First-principles data

Calculations on a Co atom (in C2CoO2; bonded to 2 C, and to 2 O of the surface) of the adsorbed product of the step O-H* + CoCp(CO)2 → O-Co(CO)2* + CpH on hydroxylated α-Al2O3 (0001) facet with bridge-bonded OH at a surface concentration of 15.3/nm² (coverage 0.73 per nm²) with HSE06 ΔSCF on r2SCAN+rVV10 geometries (remark: its lab check passed, but had no case like this; its calibration, in a metal, may not carry over; the product may have lower forms; less sure, as electrons probably drifted into a level that the hole pulls down; less sure for a transition metal in a compound) yield a core-level Co 2p3/2 binding energy (from the vacuum level of the adsorbate-free surface, calibrated to one measured line) of 785.08 eV.

With RPBE ΔSCF on r2SCAN+rVV10 geometries, we obtain for a surface Co atom (bonded to 9 Co, and to Co of the adsorbate; level with the adsorbate-free surface's top heavy atom; one of 3 alike) beside the adsorbed product of the step Co(C5H5)(CO)* → Co(C5H5)* + CO* (earlier: CoCp(CO)2 dissociates at its bond to CO) on pristine cobalt (0001) substrate (coverage 1.19 per nm²) (remark: its lab check passed, but had no case like this; its calibration, in a metal, may not carry over; the product may have lower forms; about the mean of a spin-split line) a core-level Co 2p3/2 binding energy (from the Fermi level, calibrated to one measured line) of 778.30 eV.